DFT results

crystal & space group & system & method & remark & result \\
\hline
scandium lead tantalum oxide ScPb2TaO6 & #127 & - & optB88-vdW & doubtful: it includes the strain energy of another functional's geometry & energy relative to the ordered I4/m structure 25.40 meV atom⁻¹ \\
intermetallic Fe10MnCo & #2 & - & DFT-PBEsol & - & ΔEf 0.02 eV/atom \\
intermetallic Sc3FeSn & #221 & - & LAK & doubtful: it includes the strain energy of another functional's geometry & ΔEf 0.17 eV/atom \\
SrCaTi4O10 & P1 & - & PET-MAD-S 1.6 (machine-learned potential) & - & V/N 13.0 Å³/atom \\
AlAs2B3N2 & #25 & - & PET-MAD-S 1.6+D3(BJ) (machine-learned potential) & - & wavenumber of the lowest-lying optical phonon at the Brillouin zone centre (negative if imaginary) -416.8 cm⁻¹ \\
intermetallic CoRu2 & #63 & - & HSE03 & - & calculated band gap 0.00 eV \\
Mn6B2Si & Immm & -2.4% biaxial strain in the (100) plane, other dimensions held & DFT-PBEsol & - & electronic density of states near the Fermi level (within about 0.4 eV) 1.033 states/eV per atom; energy relative to the unstrained structure 25.54 meV atom⁻¹; half-trace of the in-plane stress tensor (compression negative) -19.27 GPa \\
intermetallic VRhAu & #107 & - & PBEsol+SOC & - & electronic density of states near the Fermi level (within about 0.2 eV) 0.962 states/eV per atom \\
N2TeTi2 & #164 & - & MACE-MPA-0 (machine-learned potential) & - & Voigt–Reuss–Hill shear modulus 36.93 GPa; VRH-averaged elastic modulus E 98.83 GPa; elastic tensor component C11 170.3 GPa; elastic tensor component C12 109.7 GPa; elastic tensor component C13 66.36 GPa; elastic tensor component C33 122.8 GPa \\
BaSr3O8 & Pmm2 & - & hybrid DFT (HSE06) & - & calculated minimum direct band gap 4.588 eV; median energy of optical excitations 11.48 eV \\
intermetallic Mn4CoIr7 & #5 & - & MACE-MPA-0 (machine-learned potential) & not the ground state & V/N 13.5 Å³/atom \\
Mo3S4Se2 & #8 & (001) in-plane biaxial strain of +1.5% & OFR2 & doubtful & me* 0.68 mₑ \\
Cd2SnS3 & Immm & - & SevenNet-l3i5 (machine-learned potential) & - & ΔEf -0.47 eV/atom \\
Hf2MnIr2NiAl2 & P-4m2 & - & PET-OMat-S (machine-learned potential) & - & wavenumber of the lowest-lying optical phonon at the Brillouin zone centre (negative if imaginary) 90.42 cm⁻¹ \\
intermetallic Zr2FeIn3 & #194 & fixed Zr2FeAl3 cell & DFT-PBEsol & - & calculated band gap 0.00 eV \\
BaHNSr & #8 & (010) in-plane biaxial strain of +2% & DFT (r2SCAN) & - & V/N 21.9 Å³/atom \\
MoAgCl6 & R-3 & - & AM05 & - & electronic density of states near the Fermi level (within about 0.2 eV) 0.609 states/eV per atom; spin polarization P close to the Fermi level 95.39 %; max. atomic spin moment ms 0.847 μB \\
vanadium niobium oxide VNbO4 & #35 & parallel magnetic moments & DFT (r2SCAN) & doubtful: the cell isn't fully relaxed & magnetization M 0.33 μ_B/atom \\
ordered Hg0.5Zn0.5Se & #8 & ordered Pm structure with 50% unlike-atom pairs & PET-OMat-S (machine-learned potential) & - & V/N 27.1 Å³/atom \\
rubidium silver gold bromide Rb8AgAuBr6 & #71 & - & DFT-PBEsol & doubtful & mh* (harmonic average over directions) 2.027 mₑ \\
MgHgGe2P4 & I-4 & +2.4% uniaxial strain along [001], other dimensions held & hybrid DFT (HSE06) & - & calculated minimum direct band gap 1.774 eV; median energy of optical excitations 4.684 eV; energy relative to the unstrained structure 3.793 meV atom⁻¹; uniaxial stress (+ tensile, − compressive) 2.381 GPa \\
CdIn2O6Si & #146 & ordered R3 structure with 62% unlike-atom pairs & DFT-PBEsol & doubtful & mh* (harmonic average over directions) 2.505 mₑ \\
O2Se & #26 & +1.5% equibiaxial strain in (100), other strain components zero & rev-vdW-DF2 & doubtful: it relaxed to a cell whose proportions differ from the given one's by over 8% & median energy of optical excitations 6.243 eV; energy relative to the unstrained structure 0.466 meV atom⁻¹; half-trace of the in-plane stress tensor (compression negative) 0.728 GPa \\
rubidium manganese oxide Rb3MnO4 & #121 & - & DFT (r2SCAN) & doubtful & mh* (harmonic average over directions) 4.341 mₑ \\